Simulation summary

Formula & Space group & Case & Theory & Remark & Result \\
\hline
TiPtSi2 & Pm & neutral Si vacancy (site 1 of 8), 32-atom cell & DFT-PBEsol & - & density of states within about 0.4 eV of the Fermi energy 0.659 states/eV per atom \\
ZrPtS2Se2 & Pm & - & PET-OMAD-S+D3(BJ) (machine-learned potential) & - & incompressibility 53 GPa \\
LiPF$_{6}$ & R$\bar{3}$ & neutral $\mathrm{Va_{F}}$ defect, under +3% of biaxial strain in the (0001) plane (on the ordered crystal's own axes), 32-atom cell & DFT-PBE & - & net μ$_{spin}$ per cell 1 μ_B; maximum spin magnetic moment on a single atom 0.303 μ_B \\
MoSSe & P$\bar{3}$m1 & two-dimensional crystal, 3 layers & DFT-PBE & - & calculated direct gap E$_{g}$,dir 1.609 eV \\
ordered Al$_{0.625}$In$_{0.125}$Ga$_{0.25}$P$_{0.25}$As$_{0.75}$ & Pm & - & RPBE+D3 & doubtful: it includes the strain energy of another functional's geometry & formation energy referenced to the Pm phases of In$_{3}$GaPAs$_{3}$ and Al$_{3}$GaPAs$_{3}$ 3.214 meV per atom \\
W$_{3}$TaGeSi$_{7}$ & Cm & - & DFT (r2SCAN) & - & lattice parameter along the a axis 8.565 angstrom; length of lattice vector b 3.234 angstrom; length of lattice vector c 12.56 angstrom; lattice angle β of the conventional cell 106.9 deg \\
NbVC$_{2}$(110) surface & P4/mmm & 4.4 Å film & DFT-PBE & - & surface energy σ 1.41 J m⁻² \\
Al$_{3}$Cu$_{2}$PtIr$_{2}$ & Cmm2 & - & DFT-PBE & - & density of states within about 0.4 eV of the Fermi energy 0.384 states/eV per atom \\
Cd2Mg5Zn3Te10 & Pm & - & DFT (LDA) & doubtful: it includes the strain energy of another functional's geometry & formation energy per atom -0.59 eV atom⁻¹ \\
TiGeSi & - & (001)-oriented film, about 9 Å thick (on the ordered crystal's own axes), with V for the outermost Ge & DFT-PBEsol & - & average nearest-neighbor distance 2.497 angstrom; distance between the outermost atomic planes 6.996 angstrom; shortest interatomic distance between a substituted site and the remainder of the film 2.447 angstrom \\
SnSi$_{2}$CGe$_{2}$(100) surface & I$\bar{4}$m2 & 7.3 Å film & DFT-PBE & doubtful & density of states within about 0.2 eV of the Fermi energy 0.373 states/eV per atom \\
GaBP2 & R3m & - & DFT (LDA) & - & θ$_{D}$^el 618.3 K \\
ScBC & P6$_{3}$/mmc & neutral $\mathrm{Va_{B}}$ defect, 24-atom cell & DFT (r2SCAN) & - & density of states within about 0.4 eV of the Fermi energy 0.208 states/eV per atom \\
GeSb$_{2}$Te$_{4}$ & R3m & two-dimensional crystal, 1 layer & HSEsol & doubtful & ionization energy 4.87 eV \\
Rh2GeSi & Pmn21 & (100) surface, 8.0 Å film & DFT-PBE & - & surface energy σ 1.50 J m⁻² \\
Ag & - & (0001) film, about 7 Å thick, with Cu for the outermost Ag & DFT (LDA) & - & density of states within about 0.2 eV of the Fermi energy 0.354 states/eV per atom \\